Relaxed structures from a DFT study of the etch step (*O)2SiF2 + ClF3(g) → (*O)SiF3 + *OClF2 (ClF3 breaking the Si-O back bond; once the site has reacted with 1 HF) on amorphous SiO2 with 4.1 OH per nm²

They can include metastable forms, forms that only their symmetry keeps from distorting, and reference structures, such as a clean host or a free molecule. Many lattices were held, and may come from another functional. Learned potentials proposed many of the starting structures, and made any amorphous part.

A slab (1 Cl, 5 F, 12 H, 59 O and 29 Si atoms), relaxed in r2SCAN+rVV10 with the first 34 atoms held:
106
Lattice="12.0481 0 0 -0.1842 12.0409 0 0 0 25" pbc="T T F"
H 6.495 8.504 6
H 1.397 2.37 6.221
H 5.891 4.253 6.189
H 11.44 11.547 6.236
O 0.269 11.59 6.618
O 0.771 2.226 6.933
O 8.161 3.645 7.092
H 10.634 4.226 7.212
Si 6.606 3.958 7.436
Si 6.571 8.685 7.449
Si 0.771 0.764 7.654
O 7.192 10.182 7.744
H 2.94 4.14 7.884
Si 9.444 3.98 8.027
O 5.941 2.668 8.148
O 7.549 7.546 8.092
O 5.076 8.57 8.086
O 2.237 0.405 8.21
O 6.488 5.182 8.481
O 9.145 0.083 8.704
O 11.695 0.874 8.784
O 9.067 5.368 8.81
O 3.884 10.753 8.875
O 9.703 2.679 8.951
Si 7.654 6.183 8.968
Si 7.948 10.878 9
Si 3.326 0.06 9.346
Si 10.2 1.178 9.301
Si 4.285 9.267 9.312
O 8.806 9.659 9.647
O 2.968 8.441 9.835
O 6.863 11.426 10.101
O 5.329 9.28 10.562
O 2.308 11.819 10.685
Si 2.942 4.267 9.349
O 2.952 5.865 9.493
Si 5.344 2.521 9.646
O 4.477 1.151 9.66
O 4.312 3.706 10
O 1.711 3.57 10.182
O 7.359 6.48 10.526
Si 2.864 7.02 10.589
O 6.591 2.663 10.658
O 10.257 1.039 10.907
Si 9.289 9.541 11.19
O 1.455 6.801 11.361
O 10.849 9.883 11.376
O 4.172 7.027 11.561
Si 1.28 3.246 11.724
Si 7.174 11.546 11.712
O 11.716 3.06 11.794
O 9.008 8.071 11.766
O 9.028 3.141 11.91
Si 4.993 8.399 11.912
Si 10.357 2.209 12.027
Si 7.487 2.572 12.007
Si 7.701 7.136 11.954
O 8.455 10.626 12.04
Si 2.07 0.274 12.155
O 7.706 0.984 12.194
O 2.036 1.898 12.252
O 0.376 11.777 12.329
O 6.434 8.002 12.509
O 1.686 4.522 12.665
Si 11.668 10.39 12.662
Si 1.217 6.076 12.794
O 6.028 11.078 12.77
O 4.007 9.227 12.887
O 8.054 6.043 13.071
O 0.623 9.198 13.063
O 6.695 3.24 13.227
O 2.818 11.604 13.275
O 11.739 6.145 13.356
O 10.41 1.486 13.482
O 2.045 7.03 13.843
H 7.209 3.719 13.907
O 10.708 10.866 13.904
Si 3.44 10.277 13.979
Si 1.301 8.413 14.321
Si 6.155 11.024 14.399
Si 10.924 0.341 14.471
Si 8.272 6.171 14.676
Si 11.319 6.549 14.898
O 2.368 9.472 14.914
O 7.194 9.879 14.87
O 4.656 10.73 14.937
O 6.787 0.419 15.023
O 9.742 6.8 14.962
O 8.165 4.609 15.126
O 0.304 0.614 15.164
H 7.088 8 15.232
O 0.102 7.915 15.299
O 7.154 7.049 15.425
H 7.89 10.122 15.511
O 9.71 0.453 15.679
F 5.01 2.234 15.726
H 0.345 1.258 15.88
O 11.682 5.353 15.934
H 8.149 4.334 16.045
Si 6.248 1.388 16.168
H 0.494 5.371 16.359
F 7.398 2.374 16.599
F 9.001 10.377 16.771
Cl 9.898 11.899 17.126
F 5.85 0.578 17.453
F 10.987 1.305 17.556
